Simulation summary

AgZnAlS3 (Cm) (keeping the AgZnGaS3 lattice) was studied in GW (G0W0 from HSE06), where its calculated band-gap energy equals 2.90 eV.

Within r2SCAN meta-GGA, GaAl3PSb3 (Pm) (keeping the GaAl3PAs3 lattice) (remark: doubtful: two programs disagree under PBEsol) is found to have a calculated band-gap energy of 0.52 eV.